First-principles data

Calculations on the pre-reactive complex for gas-phase ligand exchange between ScH2Br and AlH3 to form ScH3 and AlH2Br (spin-zero state) with PBE0-D3(BJ)//ωB97X-D3(BJ) (remark: not checked against measurements) yield a H(298 K) − ΣH(free reactants, 298 K) of -192.4 kJ/mol.
Calculations on the reactant complex of the gas-phase protolysis Ir(cod)Cp + HCl → Ir(cod)Cl + CpH (singlet; cod: 1,5-cyclooctadiene) with ωB97M-V//ωB97X-D3(BJ) (remark: not checked against measurements) yield a H(298 K) − ΣH(free reactants, 298 K) of -30.6 kJ/mol.
Calculations on the reactant complex of the gas-phase protolysis MoO2(OH)Cl + H2O → MoO2(OH)2 + HCl (singlet) with PW6B95-D3(BJ)//ωB97X-D3(BJ) (remark: not checked against measurements) yield a H(298 K) − ΣH(free reactants, 298 K) of -32.3 kJ/mol.
With PBE0-D3(BJ)//ωB97X-D3(BJ), we obtain for the reactant complex of the gas-phase protolysis Ti(CH3O)I3 + CH3OH → Ti(CH3O)2I2 + HI (singlet) (remark: not checked against measurements) a H(298 K) − ΣH(free reactants, 298 K) of -55.4 kJ/mol.
Calculations on the pre-reactive complex for the protonolysis reaction Ga(C2H5)2F + HF → Ga(C2H5)F2 + C2H6 in the gas phase (spin-zero state) with PW6B95-D3(BJ)//ωB97X-D3(BJ) (remark: not checked against measurements) yield a H(298 K) − ΣH(free reactants, 298 K) of -48.5 kJ/mol.
Calculations on the reactant complex of the gas-phase reaction MoH2Cp2 + SiCl(OSiH3)3 → MoHCp2Cl + SiH(OSiH3)3 (singlet; second reactant: a molecular model of a chloride; surface modeled: silica) with PBE0-D3(BJ)//ωB97X-D3(BJ) (remark: not checked against measurements) yield a H(298 K) − ΣH(free reactants, 298 K) of -33.8 kJ/mol.
Calculations on the pre-reactive complex for gas-phase ligand exchange between MoH2Cl2 and SiH4 to form MoH3Cl and SiH3Cl (multiplicity = 3) with PBE0-D3(BJ)//ωB97X-D3(BJ) (remark: not checked against measurements) yield a H(298 K) − ΣH(free reactants, 298 K) of -37.5 kJ/mol.
With PW6B95-D3(BJ)//ωB97X-D3(BJ), we obtain for the pre-reaction complex for the gas-phase abstraction reaction Nb(CH3)3Cl2 + O → Nb(CH2)(CH3)2Cl2 + OH (multiplicity = 3) (remark: not checked against measurements) a H(298 K) − ΣH(free reactants, 298 K) of -295.5 kJ/mol.
Calculations on the product complex for the gas-phase protonolysis reaction GeCl2(NH2)2 + NH3 → GeCl(NH2)3 + HCl (spin-zero state) with PBE0-D3(BJ)//ωB97X-D3(BJ) (remark: not checked against measurements) yield a H(298 K) − ΣH(free reactants, 298 K) of 18.2 kJ/mol.
Calculations on the product complex of the gas-phase protolysis Ta((CH3)3CN)(N(CH3)2)3 + HCOOH → Ta((CH3)3CN)(N(CH3)2)2(HCOO) + HN(CH3)2 (spin-zero state) with ωB97M-V//ωB97X-D3(BJ) (remark: not checked against measurements) yield a H(298 K) − ΣH(free reactants, 298 K) of -164.2 kJ/mol.
Calculations on the reactant complex of the gas-phase oxidative addition Rh(hfac)(CO) + N2H4 → Rh(hfac)(NH2)2(CO) (singlet; hfac: hexafluoroacetylacetonate) with PW6B95-D3(BJ)//ωB97X-D3(BJ) (remark: not checked against measurements) yield a H(298 K) − ΣH(free reactants, 298 K) of -176.4 kJ/mol.
Calculations on the product complex of the gas-phase protolysis Ta((CH3)3CN)(N(CH3)2)3 + CH3CH(CH3)OH → Ta(CH3CH(CH3)O)((CH3)3CN)(N(CH3)2)2 + HN(CH3)2 (spin-zero state) with PBE0-D3(BJ)//ωB97X-D3(BJ) (remark: not checked against measurements) yield a H(298 K) − ΣH(free reactants, 298 K) of -111.8 kJ/mol.
With PBE0-D3(BJ)//ωB97X-D3(BJ), we obtain for the reactant complex of the gas-phase reaction MoO2(acac)2 + SiH3NHSiH3 → MoO2(N(SiH3)2)(acac) + Hacac (singlet; second reactant: a molecular model of an imide bridge; surface modeled: silicon nitride; Hacac: acetylacetone (enol), acac: acetylacetonate) (remark: not checked against measurements) a H(298 K) − ΣH(free reactants, 298 K) of -39.9 kJ/mol.
With ωB97M-V//ωB97X-D3(BJ), we obtain for the reactant complex of the gas-phase protolysis Ta(OH)2Cl3 + H2O → Ta(OH)3Cl2 + HCl (singlet) (remark: not checked against measurements) a H(298 K) − ΣH(free reactants, 298 K) of -77.1 kJ/mol.
With PW6B95-D3(BJ)//ωB97X-D3(BJ), we obtain for the reactant complex of the gas-phase addition Mo((CH3)3CN)2Cl2 + CH3OH → Mo((CH3)3CNH)((CH3)3CN)(CH3O)Cl2 (spin-zero state) (remark: not checked against measurements) a H(298 K) − ΣH(free reactants, 298 K) of -46.3 kJ/mol.
With ωB97M-V//ωB97X-D3(BJ), we obtain for the product complex of the gas-phase protolysis Ru(EtCp)(dmpd) + HI → Ru(dmpd)I + EtCpH (singlet; EtCpH: 1-ethylcyclopentadiene, dmpd: 2,4-dimethylpentadienyl) (remark: not checked against measurements) a H(298 K) − ΣH(free reactants, 298 K) of -15.9 kJ/mol.
With PW6B95-D3(BJ)//ωB97X-D3(BJ), we obtain for an intermediate of the gas-phase addition Nb((CH3)3CN)(N(CH3)2)3 + BH3 → NbH(BH2NC(CH3)3)(N(CH3)2)3 (singlet, with both the reactant and the product bonds) (remark: not checked against measurements) a H(298 K) − ΣH(free reactants, 298 K) of -165.6 kJ/mol.
With PBE0-D3(BJ)//ωB97X-D3(BJ), we obtain for the product complex of the gas-phase protolysis Cu(hfac)(cod) + HCl → Cu(cod)Cl + Hhfac (singlet; Hhfac: hexafluoroacetylacetone (enol), cod: 1,5-cyclooctadiene, hfac: hexafluoroacetylacetonate) (remark: not checked against measurements) a H(298 K) − ΣH(free reactants, 298 K) of -30.4 kJ/mol.
Calculations on an intermediate of the gas-phase silylation Ir(acac)(cod) + SiHCl3 → Ir(SiCl3)(cod) + Hacac (singlet, whose only reacting bonds are the old Ir-O and the new Ir-Si; Hacac: acetylacetone (enol), acac: acetylacetonate, cod: 1,5-cyclooctadiene) with r2SCAN-D4//ωB97X-D3(BJ) (remark: not checked against measurements) yield a H(298 K) − ΣH(free reactants, 298 K) of -88.5 kJ/mol.
With PBE0-D3(BJ)//ωB97X-D3(BJ), we obtain for an intermediate minimum on the potential energy surface for the gas-phase ligand exchange VOCl3 + AlH(CH3)2 → VH(O)Cl2 + Al(CH3)2Cl (on the singlet surface but off the reaction path, with the old bonds as well as the new) (remark: not checked against measurements) a H(298 K) − ΣH(free reactants, 298 K) of -107.2 kJ/mol.
Calculations on the reactant complex of the gas-phase abstraction Rh(MeCp)(chd) + NH2 → Rh(cyclo[CH2CHCHCHCHCH])(MeCp) + NH3 (doublet; chd: 1,3-cyclohexadiene) with ωB97M-V//ωB97X-D3(BJ) (remark: not checked against measurements) yield a H(298 K) − ΣH(free reactants, 298 K) of -89.2 kJ/mol.
With r2SCAN-D4//ωB97X-D3(BJ), we obtain for the product complex for the gas-phase protonolysis reaction Pt(NH2)F5 + NH3 → Pt(NH2)2F4 + HF (multiplicity = 3) (remark: not checked against measurements; strong spin-orbit coupling is left out) a H(298 K) − ΣH(free reactants, 298 K) of -154.1 kJ/mol.
With PBE0-D3(BJ)//ωB97X-D3(BJ), we obtain for the pre-reactive complex for the protonolysis reaction SiH2I2 + (CH3)2NNH2 → SiHI2NHN(CH3)2 + H2 in the gas phase (spin-zero state) (remark: not checked against measurements) a H(298 K) − ΣH(free reactants, 298 K) of -31.9 kJ/mol.
Calculations on an intermediate minimum on the potential energy surface for the gas-phase ligand exchange ZrCl4 + BBr3 → ZrBrCl3 + BBr2Cl (singlet, with both the reactant and the product bonds) with r2SCAN-D4//ωB97X-D3(BJ) (remark: not checked against measurements) yield a H(298 K) − ΣH(free reactants, 298 K) of -10.7 kJ/mol.
Calculations on the reactant complex of the gas-phase protolysis Sc(acac)3 + HI → Sc(acac)2I + Hacac (singlet; Hacac: acetylacetone (enol), acac: acetylacetonate) with r2SCAN-D4//ωB97X-D3(BJ) (remark: not checked against measurements) yield a H(298 K) − ΣH(free reactants, 298 K) of -24.2 kJ/mol.
Calculations on the reactant-side complex (gas-phase oxidative addition, IrCl(CO)2 + HI → IrHClI(CO)2) (spin-zero state) with ωB97M-V//ωB97X-D3(BJ) (remark: not checked against measurements) yield a H(298 K) − ΣH(free reactants, 298 K) of -74.8 kJ/mol.
Calculations on the product complex of the gas-phase protolysis Ir(acac)(CO)2 + (CH3)3CNH2 → Ir((CH3)3CNH)(CO)2 + Hacac (singlet; Hacac: acetylacetone (enol), acac: acetylacetonate) with PW6B95-D3(BJ)//ωB97X-D3(BJ) (remark: not checked against measurements) yield a H(298 K) − ΣH(free reactants, 298 K) of 91.3 kJ/mol.
Calculations on the product complex (PC) of the gas-phase silylation reaction Nb(N(CH3)2)5 + Si2H6 → Nb(N(CH3)2)4(SiH3) + SiH3N(CH3)2 (spin-zero state) with PW6B95-D3(BJ)//ωB97X-D3(BJ) (remark: not checked against measurements) yield a H(298 K) − ΣH(free reactants, 298 K) of -14.0 kJ/mol.
Calculations on an intermediate of the gas-phase ligand exchange MoCp2Cl2 + SiH3N(CH3)2 → Mo(N(CH3)2)Cp2Cl + SiH3Cl (singlet PES, new Mo–N bond alongside the initial Si–N bond, without any other reacting bonds) with PW6B95-D3(BJ)//ωB97X-D3(BJ) (remark: not checked against measurements) yield a H(298 K) − ΣH(free reactants, 298 K) of 62.2 kJ/mol.
Calculations on the pre-reactive complex for the protonolysis reaction GeH2(OH)2 + H2O → GeH(OH)3 + H2 in the gas phase (spin-zero state) with r2SCAN-D4//ωB97X-D3(BJ) (remark: not checked against measurements) yield a H(298 K) − ΣH(free reactants, 298 K) of -30.7 kJ/mol.
Calculations on the pre-reactive complex for the protonolysis reaction GeCl3OH + H2O → GeCl2(OH)2 + HCl in the gas phase (spin-zero state) with r2SCAN-D4//ωB97X-D3(BJ) (remark: not checked against measurements) yield a H(298 K) − ΣH(free reactants, 298 K) of -30.9 kJ/mol.
With r2SCAN-D4//ωB97X-D3(BJ), we obtain for the reactant complex of the gas-phase ligand exchange SiH(N(CH3)2)3 + AlCl3 → SiHCl(N(CH3)2)2 + Al(N(CH3)2)Cl2 (spin-zero state) (remark: not checked against measurements) a H(298 K) − ΣH(free reactants, 298 K) of -146.6 kJ/mol.